Calculated properties

compound, case, theory, remark, result
an interstitial O2 molecule in amorphous Ga-Zn oxide (Ga:Zn = 1:1), "Fermi level at the conduction band minimum, against O2 gas", HSE06 (relaxed in HSE06), "a learned potential made the glass; not checked against measurements, and a related check on crystals missed; without dispersion", standard deviation over sites beside voids of the formation energy (charge 0) 0.27 eV; standard deviation over sites beside voids of the formation energy (charge -1) 0.43 eV; standard deviation over sites beside voids of the formation energy (charge -2) 0.31 eV
"one H₂O impurity, intact or dissociated to a hydroxyl pair, in a-Ga-Zn-O (Ga:Zn = 1:2)", "Fermi level at the conduction band minimum, against water vapour", HSE06 (relaxed in HSE06), "a learned potential made the glass; not checked against measurements, and a related check on crystals missed; without dispersion", "standard deviation over sites beside voids of the formation energy (charge 0, as two hydroxyls) 0.36 eV; standard deviation over sites beside voids of the formation energy (charge 0, as a whole molecule) 0.27 eV"
one added water molecule (whole or as two hydroxyls) in amorphous Ga2O3, "Fermi level at the conduction band minimum, against water vapour", HSE06 (relaxed in HSE06), "a learned potential made the glass; not checked against measurements, and a related check on crystals missed; without dispersion", "standard deviation over sites beside voids of the formation energy (charge 0, as two hydroxyls) 0.52 eV; standard deviation over sites beside voids of the formation energy (charge 0, as a whole molecule) 0.43 eV"